{"formula": "NbHf2B4N", "sg": "No. 194", "case": "temperature: 1600", "xc": "PET-MAD", "mean linear thermal expansion coefficient from 300 to 1600 K by molecular dynamics with a universal interatomic potential [ppm/°C]": 8.5, "axial CTE anisotropy α_max − α_min (300–1600 K, universal MLIP MD) [ppm/°C]": 3.1}